First-principles data

MgCdZn2S4 (magnesium cadmium zinc sulfide) (P3m1), ordering with P3m1 symmetry, 10% of pairs unlike by r2SCAN -> energy of formation -1.08 eV per atom
GaAlInP3 (P1) by PBEsol -> energy of formation -0.38 eV per atom
Ir3Ge7-type Mo3Sb7 by LDA -> energy of formation -0.07 eV per atom
TiTaGe2Si2 (F222) by r2SCAN -> energy of formation -0.36 eV per atom
Ba-Gd compound BaGd (Pm-3m) by SevenNet-0 (machine-learned potential) -> energy of formation 0.24 eV per atom
Tm2Cr3Ir9As7 (thulium chromium iridium arsenide) (P-6) by PBE -> energy of formation -0.39 eV per atom
MnSe2 (manganese selenide) (Pa-3) by r2SCAN (remark: doubtful: it includes the strain energy of another functional's geometry) -> energy of formation -0.28 eV per atom
Ti2Fe4GeC (R-3m) by PET-OMat-S (machine-learned potential) -> energy of formation 0.03 eV per atom
Fe3Ge2 (iron germanide) (P-6m2) by LDA -> energy of formation -0.16 eV per atom
ScAlN2 (scandium aluminum nitride) (Cm) by LDA -> energy of formation -1.82 eV per atom
HfZr2TiO8 (hafnium zirconium titanium oxide) (I-4) by PBEsol -> energy of formation -3.47 eV per atom
SnGe (tin germanide) (I-4m2) by r2SCAN -> energy of formation 0.28 eV per atom
GaInN2 (gallium indium nitride) (P-6m2) by PBE -> energy of formation 0.00 eV per atom
Ta3PtSi4 (tantalum platinum silicide) (Pm) by PBEsol -> energy of formation -0.39 eV per atom
WMo3Ni2Pt2 (Pmm2) by PBE (remark: doubtful: it includes the strain energy of another functional's geometry) -> energy of formation -0.13 eV per atom
Mg2ZnO3 (P-6m2) by BLYP+D3 (remark: doubtful: it includes the strain energy of another functional's geometry) -> energy of formation -2.58 eV per atom
LiAlO2 (P3m1) by LDA -> energy of formation -2.80 eV per atom [lab value: LiAlO2 (γ, P41212): formation enthalpy -1188.7 kJ/mol (298.15 K, solution calorimetry)]
CuSe (copper selenide) (Fm-3m) by MACE-MPA-0 (machine-learned potential) -> energy of formation -0.06 eV per atom [lab value: CuSe (α, P63/mmc): formation enthalpy -39.5 kJ/mol (298.15 K, direct synthesis calorimetry)]
Ca2TiSnO6 (P4/mmm) by PBE (remark: doubtful: it includes the strain energy of another functional's geometry) -> energy of formation -2.49 eV per atom
Na6Ni2O5 (sodium nickel oxide) (P42/mnm) by PBE+U -> energy of formation -1.31 eV per atom
WMoO6 (tungsten molybdenum oxide) (P21/m) by LDA -> energy of formation -2.47 eV per atom
TaNbCo6 (P4/mmm) by PBE -> energy of formation -0.21 eV per atom
V4TlO8 (P1) by PBE+U -> energy of formation -2.34 eV per atom
Ba2SrZr3O9 (barium strontium zirconium oxide) (Cmmm) by MACE-MPA-0 (machine-learned potential) -> energy of formation -3.37 eV per atom